compound  space group  case  measured  functional  remark  theoretical band gap [eV]
Cs6OSe2  P-3m1  on the lattice of Cs6OPo2  -  DD-PBE0  -  3.07
Hf2PtS4Se2  No. 156  -  -  HSE06+D3(BJ)  -  1.17
YP2  No. 191  -  -  hybrid DFT (HSE06)  -  0.00
NbVAu2  P4/mmm  -  -  vdW-DF-C09  -  0.00
Ti2PdAg  No. 225  with the lattice vectors of Sc2PdAg  -  hybrid DFT (HSE06)  -  0.00
ScAgPdIn  No. 119  with the lattice vectors of ScIrPdIn  -  LDA (VWN)  -  0.00
ordered Sr0.75Ca0.25Hg2  No. 8  -  -  DFT-PBEsol  -  0.00
wurtzite InSb  No. 186  shear strain of +3% between the [0001] and [1-100] directions  unstrained InSb (zincblende, F-43m): band gap = 0.17 eV (300 K)  hybrid DFT (HSE06)  doubtful: the gap is so narrow that the bands may be crossed or inverted  0.12